## tetragonal BaCuSbF (P4/nmm)
DFT-PBE results
cell volume per atom: 23.3 Å³ per atom

## trigonal Ga12Te9Se2S (P31m)
PBE+D3(BJ) results
cell volume per atom: 28.4 Å³ per atom

## cubic LiCd (Fd-3m)
DFT (LDA) results
cell volume per atom: 17.0 Å³ per atom

## Al6As3SbP2 (Cm)
PET-OMAD-S (machine-learned potential) results
cell volume per atom: 22.9 Å³ per atom

## rhombohedral ScInGa2O6 (R3)
DFT-PBEsol results
cell volume per atom: 10.9 Å³ per atom

## HfZrGeSiO8 (I-4)
DFT-PBE results
cell volume per atom: 10.3 Å³ per atom

## Si3Ge2C3 (Fmm2)
PET-OMat-S (machine-learned potential) results
cell volume per atom: 13.4 Å³ per atom

## orthorhombic Al3As2P (Imm2)
WC results
cell volume per atom: 22.4 Å³ per atom

## cubic ordered Sn0.625Si0.375 (P-43m)
GFN1-xTB (tight binding) results
cell volume per atom: 28.9 Å³ per atom

## trigonal ordered Si0.75Ge0.25O2 (P3)
DFT-PBEsol results
cell volume per atom: 15.7 Å³ per atom

## rhombohedral ordered AlP0.5As0.5 (R3m)
SevenNet-l3i5 (machine-learned potential) results
cell volume per atom: 22.0 Å³ per atom

## cubic WGe (P213)
DFT-PBE results
cell volume per atom: 15.7 Å³ per atom